First-principles data

According to harmonic transition-state theory on optB88-vdW//rev-vdW-DF2, SiH2Cl2* → SiHCl2* + H* on NiSi2(111), Si-terminated, 5.2 CH2CHCH2 nm⁻² precoverage (supercell area of 1.15 nm²) (remark: the same calculation in rev-vdW-DF2 missed its lab check on clean surfaces' barriers; the surface itself rearranges; the layer has a lower arrangement that the search missed; the barrier may be too high, as the path starts above the reactants' lowest state; the layer rearranges into a higher form than its reference, and a lower one may exist; the search may have missed a lower arrangement of the layer) has a log10 of the forward rate constant in s⁻¹ (200 °C) of -8.6, a log10 of the forward rate constant in s⁻¹ (300 °C) of -5.1, a log10 of the forward rate constant in s⁻¹ (400 °C) of -2.7 and a log10 of the backward rate constant in s⁻¹ (300 °C, per site at unit coverages) of -3.6.

According to harmonic transition-state theory on RPBE//rev-vdW-DF2, the decomposition of surface-bound CH3C(CH)(O)O to surface-bound CH3C(C)(O)O and hydrogen adatom on Ir(100) has a log10 of the forward rate constant in s⁻¹ (200 °C) of 6.9, a log10 of the forward rate constant in s⁻¹ (300 °C) of 8.1, a log10 of the forward rate constant in s⁻¹ (400 °C) of 8.9 and a log10 of the backward rate constant in s⁻¹ (300 °C, per site at unit coverages) of 7.1.

At the harmonic transition-state theory on optB88-vdW//rev-vdW-DF2 level, the reaction iPr-amd* → CH3CH(CH3)NCCH3* + CH3CH(CH3)N* on Co/Si-terminated CoSi2(110) (iPr-amd: N,N'-diisopropylacetamidinate) (remark: the same calculation in rev-vdW-DF2 missed its lab check on barriers) shows a log10 of the forward rate constant in s⁻¹ (200 °C) of 5.7, a log10 of the forward rate constant in s⁻¹ (300 °C) of 6.9, a log10 of the forward rate constant in s⁻¹ (400 °C) of 7.7 and a log10 of the backward rate constant in s⁻¹ (300 °C, per site at unit coverages) of -4.4.

According to harmonic transition-state theory on rev-vdW-DF2, the reaction NiHCl* → NiCl* + H* on Al-terminated Ni2Al3(10-11) (remark: this method missed its lab check on barriers) has a log10 of the forward rate constant in s⁻¹ (200 °C) of 9.5, a log10 of the forward rate constant in s⁻¹ (300 °C) of 10.2, a log10 of the forward rate constant in s⁻¹ (400 °C) of 10.7 and a log10 of the backward rate constant in s⁻¹ (300 °C, per site at unit coverages) of 9.3.

At the harmonic transition-state theory on rev-vdW-DF2 level, the reaction SiH3Cl* → SiH2Cl* + H* on Si-terminated PtSi(011) (axes b < a < c) precovered with 3.8 CH2CHCH2 per nm² (1.58 nm² cell) (remark: this method missed its lab check on clean surfaces' barriers) shows a log10 of the forward rate constant in s⁻¹ (200 °C) of 3.6, a log10 of the forward rate constant in s⁻¹ (300 °C) of 4.9, a log10 of the forward rate constant in s⁻¹ (400 °C) of 5.9, a log10 of the backward rate constant in s⁻¹ (300 °C, per site at unit coverages) of 2.0 and a log10 of the reaction probability per collision from the gas (300 °C, if the layer doesn't block it) of -7.2.

At the harmonic transition-state theory on RPBE//rev-vdW-DF2 level, the reaction Rh(acac)3* → Rh(CH3C(O)CHC(CH2)O)(acac)2* + H* on Rh(211) precovered with 4.5 Si per nm² (1.78 nm² cell, acac: acetylacetonate) (remark: may be too fast, as any rise to the separated fragments isn't counted; the reactant is unbound in this method, so this means little) shows a log10 of the forward rate constant in s⁻¹ (200 °C) of 7.6, a log10 of the forward rate constant in s⁻¹ (300 °C) of 8.5 and a log10 of the forward rate constant in s⁻¹ (400 °C) of 9.2.

According to harmonic transition-state theory on RPBE//rev-vdW-DF2, the decomposition of surface-bound CH3F to surface-bound CH3 and fluorine adatom on Co(0001) (remark: the barrier may be too low, as DFT didn't follow the whole path; the reactant is unbound in this method, so this means little) has a log10 of the forward rate constant in s⁻¹ (200 °C) of 1.8, a log10 of the forward rate constant in s⁻¹ (300 °C) of 3.8 and a log10 of the forward rate constant in s⁻¹ (400 °C) of 5.2.

According to harmonic transition-state theory on optB88-vdW//rev-vdW-DF2, the dissociation of RuCl2(CO)3* into RuCl(CO)3* and Cl* on the Al-terminated RuAl(100) surface precovered with 14.9 Al atoms/nm² (supercell area of 1.07 nm²) (remark: the same calculation in rev-vdW-DF2 missed its lab check on clean surfaces' barriers; it may split as it lands; the layer is metastable; a lower path, on which other bonds change too, may exist; may be too fast, as any rise to the separated fragments isn't counted) has a log10 of the forward rate constant in s⁻¹ (200 °C) of 5.4, a log10 of the forward rate constant in s⁻¹ (300 °C) of 6.7 and a log10 of the forward rate constant in s⁻¹ (400 °C) of 7.6.

At the harmonic transition-state theory on RPBE//rev-vdW-DF2 level, the reaction Co(acac)2* → Co(acac)* + acac* on Al/Co-terminated CoAl(110) (acac: acetylacetonate) (remark: the program warned about an electronic state; the reactant is unbound in this method, so this means little) shows a log10 of the forward rate constant in s⁻¹ (200 °C) of 6.7, a log10 of the forward rate constant in s⁻¹ (300 °C) of 8.2 and a log10 of the forward rate constant in s⁻¹ (400 °C) of 9.2.

According to harmonic transition-state theory on optB88-vdW//rev-vdW-DF2, the reaction Al(CH3)3* → Al(CH3)2* + CH3* on Al-terminated γ-TiAl(110) precovered with 8.8 CH3 per nm² (supercell area of 1.37 nm²) (remark: the same calculation in rev-vdW-DF2 missed its lab check on clean surfaces' barriers; the surface itself rearranges; an adsorbed state may be short-lived; it may split as it lands; the layer has a lower arrangement that the search missed; the saddle has no imaginary mode on a rigid slab; the layer rearranges into a higher form than its reference, and a lower one may exist; the search may have missed a lower arrangement of the layer; may include a further rebuilding of the surface; the layer is metastable; may be too fast, as any rise to the separated fragments isn't counted) has a log10 of the forward rate constant in s⁻¹ (200 °C) of -18.0, a log10 of the forward rate constant in s⁻¹ (300 °C) of -13.3 and a log10 of the forward rate constant in s⁻¹ (400 °C) of -10.0.

According to harmonic transition-state theory on rev-vdW-DF2, the reaction H2* + Cl* → HCl* + H* on Si-terminated Mo3Si(110) precovered with 8.9 Cl per nm² (1.35 nm² cell) (remark: this method missed its lab check on clean surfaces' barriers; the layer rearranges into a higher form than its reference, and a lower one may exist; the barrier may be too low, as DFT didn't follow the whole path) has a log10 of the forward rate constant in s⁻¹ (200 °C, per site at unit coverages) of -0.1, a log10 of the forward rate constant in s⁻¹ (300 °C, per site at unit coverages) of 1.6, a log10 of the forward rate constant in s⁻¹ (400 °C, per site at unit coverages) of 2.7 and a log10 of the backward rate constant in s⁻¹ (300 °C, per site at unit coverages) of -1.4.

According to harmonic transition-state theory on rev-vdW-DF2, the reaction Zr(C2H5)CpCl2* → Zr(C2H4)CpCl2* + H* on Al-terminated D023-ZrAl3(110) (remark: this method missed its lab check on barriers; a bond is so stretched that an adsorbate may be little more than its pieces; the barrier may be too low, as DFT didn't follow the whole path; the barrier may be far too high, as the path may not begin at the reactant's lowest pose) has a log10 of the forward rate constant in s⁻¹ (200 °C) of 4.0, a log10 of the forward rate constant in s⁻¹ (300 °C) of 5.6 and a log10 of the forward rate constant in s⁻¹ (400 °C) of 6.7.

At the harmonic transition-state theory on RPBE//rev-vdW-DF2 level, the reaction Al(CH3CH(CH2)CH3)2(acac)* → Al(CH3CH(CH2)CH3)(acac)* + CH3CH(CH2)CH3* on Al-terminated NiAl(100) (acac: acetylacetonate) shows a log10 of the forward rate constant in s⁻¹ (200 °C) of 6.9, a log10 of the forward rate constant in s⁻¹ (300 °C) of 7.9, a log10 of the forward rate constant in s⁻¹ (400 °C) of 8.6, a log10 of the backward rate constant in s⁻¹ (300 °C, per site at unit coverages) of 0.0 and a log10 of the reaction probability per collision from the gas (300 °C) of -4.3.

At the harmonic transition-state theory on r2SCAN+rVV10//rev-vdW-DF2 level, the reaction Hf(CH3O)(MeCp)2(NH)* → Hf(CH3O)(MeCp)2* + NH* on Hf/N-terminated HfN(100) (remark: the same calculation in rev-vdW-DF2 missed its lab check on barriers) shows a log10 of the forward rate constant in s⁻¹ (200 °C) of -1.2, a log10 of the forward rate constant in s⁻¹ (300 °C) of 1.0, a log10 of the forward rate constant in s⁻¹ (400 °C) of 2.6 and a log10 of the backward rate constant in s⁻¹ (300 °C, per site at unit coverages) of 10.9.

At the harmonic transition-state theory on optB88-vdW//rev-vdW-DF2 level, the reaction Sc(N(CH3)2)2* → Sc(N(CH3)2)* + N(CH3)2* on Sc/Si-terminated ScSi(010) (axes c < a < b) (remark: the same calculation in rev-vdW-DF2 missed its lab check on barriers; the saddle has no imaginary mode on a rigid slab) shows a log10 of the forward rate constant in s⁻¹ (200 °C) of 1.5, a log10 of the forward rate constant in s⁻¹ (300 °C) of 3.6, a log10 of the forward rate constant in s⁻¹ (400 °C) of 5.1 and a log10 of the backward rate constant in s⁻¹ (300 °C, per site at unit coverages) of 10.9.

According to harmonic transition-state theory on optB88-vdW//rev-vdW-DF2, splitting of SiH(CH3)3* into SiH(CH3)2* and CH3* on the (110) face of molybdenum with preadsorbed silicon at 10.7 × 10¹⁴ cm⁻² (supercell area of 1.12 nm²) (remark: the same calculation in rev-vdW-DF2 missed its lab check on clean surfaces' barriers; may be too fast, as any rise to the separated fragments isn't counted) has a log10 of the forward rate constant in s⁻¹ (200 °C) of -2.5, a log10 of the forward rate constant in s⁻¹ (300 °C) of 0.0, a log10 of the forward rate constant in s⁻¹ (400 °C) of 1.8 and a log10 of the reaction probability per collision from the gas (300 °C) of -11.0.